Calculations on a gain peak (mostly the C-H stretch of CH bonded to two C and Hf; the higher in wavenumber of 2 such) in the infrared difference spectrum (after less before, reacting groups only, field normal to the surface, 20 cm-1 line width) of the step O-H* + HfCp2Cl2 → O-Hf(C5H5)2Cl* + HCl on hydroxylated α-cristobalite SiO$_{2}$(101) (single silanols, 4.9 OH/nm²) (simulation cell of 1.6 nm²) with r2SCAN+rVV10 (remark: such values missed their lab check in r2SCAN+rVV10; the product may have lower forms) yield an ω$_{harm}$ of 3255 cm^-1.